First-principles data

[r2SCAN+rVV10//rev-vdW-DF2] surface reaction COOH_ads → CO_ads + OH_ads on Ni2Al3(10-11), Al termination (remark: the same calculation in rev-vdW-DF2 missed its lab check): activation energy from the adsorbed reactant = 0.63 eV
[r2SCAN+rVV10] Ga-P co-doped m-Hf0.5Zr0.5O2 (P21/c), 6.25 cat% Ga and 6.25 cat% P, no applied stress, one SQS realization with cell contents Hf14Zr14Ga2P2O64: effective coordination number of Ga = 4.9, d_mean(Ga), bond length = 1.954 Å, effective coordination number of Hf = 6.4, d_mean(Hf), bond length = 2.115 Å, effective coordination number of Zr = 6.3, d_mean(Zr), bond length = 2.124 Å